Co substituting for Cu (site 1 of 2) in Cu2ZnHfS4 (I-4) (1 in 8) was studied in PBEsol, where its lattice constant a equals 5.313 Å, its lattice constant c equals 10.83 Å, its mean distance from the doped site to its 4 nearest neighbours equals 2.238 Å and its change in volume per atom equals -0.560 %.
NbMo$_2$ (1 0 0) (Fmmm) (4.8 Å film) was studied in PBE, where its surface energy equals 3.05 J/m2.
A neutral Cl vacancy (next to 2 Ni) in NiSnO2Cl2 (Pmm2) (24-atom cell, from the pure elements) was studied in vdW-DF-cx, where its defect formation energy equals 2.76 eV.
Within HSE06, a (001) film of BaCl2 (about 9 Å thick, with Br for the outermost Cl) is found to have an ionization energy of 7.66 eV.
Within PBE, Ta$_2$WMoSi$_8$ (0 1 0) (Cmm2) (12.0 Å film) is found to have a work function of 4.30 eV.
LiGaO$_2$ (0 0 1) (P4$_1$2$_1$2) (6.4 Å film) was studied in PBEsol, where its electron affinity equals 3.75 eV.
WMoS$_2$Se$_2$ (Pm) was studied in SevenNet-l3i5+D3(BJ) (machine-learned potential), where its shear modulus (Hill average) equals 23.54 GPa and its Young's modulus (Hill average) equals 61.90 GPa.
Within MACE-MPA-0 (machine-learned potential), Al6PN2As3 (P31m) is found to have a volume of 17.6 Å³/atom.
Within GLLB-SC, the (11-20) surface of HfSiC2 (R3m) (6.6 Å film) is found to have a theoretical band gap of 1.99 eV.
Within PET-MAD-S 1.6 (machine-learned potential), B1 CaSe is found to have a volume of 26.2 Å³/atom.
A (001) film of SnBi (about 10 Å thick, with Al for the outermost Sn) was studied in PBEsol, where its work function equals 4.19 eV.
Within PET-MAD-S 1.6 (machine-learned potential), ordered Sc$_{0.5}$Al$_{0.5}$N (P$\bar{6}$m2) is found to have an energy of formation of -1.67 eV/atom.